4H-SiC, Sr substitutional on Si (SrSi), 2a site at (0, 0, 0) / r²SCAN with HSE06 band edges (remark: further charges may be stable) / N_unpaired (q = +2): 4 / N_unpaired (q = +1): 3 / N_unpaired (q = 0): 2 / N_unpaired (q = -1): 1 / N_unpaired (q = -2): 0.00
BiSnSbO6 (No. 163), Sn vacancy defect (VSn) / r²SCAN with HSE06 band edges (remark: further charges may be stable) / N_unpaired (q = +1): 1 / N_unpaired (q = -1): 1 / N_unpaired (q = -2): 0.00 / N_unpaired (q = -3): 1 / N_unpaired (q = -4): 0.00
Ag3HfF7 (No. 8), Ag vacancy defect (VAg), 4b site (0.01, 0.21, 0.6) / r²SCAN with HSE06 band edges (remark: further charges may be stable) / N_unpaired (q = 0): 1 / N_unpaired (q = -1): 0.00
Ca2Sb2O7 (Imma), F on O's site, site 8h at 0 0.09 0.27 / r²SCAN with HSE06 band edges / N_unpaired (q = +1): 0.00 / N_unpaired (q = 0): 1 / N_unpaired (q = -1): 0.00
BaAl2Ge2O8 (C2/c), Ga on Ge's site, site 8f at 0.14 0.07 0.89 / r²SCAN with HSE06 band edges / N_unpaired (q = +1): 0.00 / N_unpaired (q = 0): 1 / N_unpaired (q = -1): 0.00
DyAl3Cl12 (No. 151), Cl vacancy defect (VCl), Wyckoff 6c, x = 0.01, y = 0.18, z = 0.51 / r²SCAN+rVV10 with HSE06 band edges / N_unpaired (q = +1): 0.00 / N_unpaired (q = 0): 1 / N_unpaired (q = -1): 0.00
WMoS4 (No. 164), Re substitutional on W (ReW) / r²SCAN+rVV10 with HSE06 band edges (remark: further charges may be stable) / N_unpaired (q = +1): 0.00 / N_unpaired (q = 0): 1
Rb2NaAl6F21 (No. 5), interstitial Al (Al_i) / r²SCAN with HSE06 band edges (remark: By its imaginary polar vibration the perfect crystal would distort at 0 K, and these numbers are for the undistorted form) / N_unpaired (q = +3): 0.00 / N_unpaired (q = +1): 0.00 / N_unpaired (q = 0): 1 / N_unpaired (q = -1): 2
Ga2SbAs (I-42d), O on Sb's site / r²SCAN+rVV10 with HSE06 band edges (remark: further charges may be stable) / N_unpaired (q = 0): 1 / N_unpaired (q = -1): 0.00
Ba2MgBiSb (No. 36), C substitutional on Sb (CSb) / r²SCAN+rVV10 with HSE06 band edges / N_unpaired (q = +1): 2 / N_unpaired (q = 0): 1 / N_unpaired (q = -1): 0.00
ZnSiAsP (No. 9), Zn vacancy defect (VZn) / r²SCAN with HSE06 band edges (remark: further charges may be stable) / N_unpaired (q = +2): 0.00 / N_unpaired (q = -1): 1 / N_unpaired (q = -2): 0.00
YOF (Pnma), Ni on Y's site / r²SCAN with HSE06 band edges / N_unpaired (q = +1): 2 / N_unpaired (q = 0): 1 / N_unpaired (q = -2): 1
Cu2ZrTe3 (C2/m), Zr on Cu's site, site 4i at 0.05 0 0.15 / r²SCAN+rVV10 with HSE06 band edges (remark: further charges may be stable) / N_unpaired (q = +1): 2
BaLaAgSe2S (No. 63), F substitutional on S (FS) / r²SCAN+rVV10 with HSE06 band edges / N_unpaired (q = +1): 0.00 / N_unpaired (q = 0): 1 / N_unpaired (q = -1): 0.00
Li5TaO5 (No. 12), Co substitutional on Li (CoLi), 4i position, fractional coordinates 0.29, 0, 0.15 / r²SCAN with HSE06 band edges / N_unpaired (q = +4): 4 / N_unpaired (q = +1): 3 / N_unpaired (q = 0): 2 / N_unpaired (q = -1): 1 / N_unpaired (q = -2): 0.00
M'-YTaO4 (P2/c), Y vacancy / r²SCAN with HSE06 band edges / N_unpaired (q = -1): 0.00 / N_unpaired (q = -2): 1 / N_unpaired (q = -3): 0.00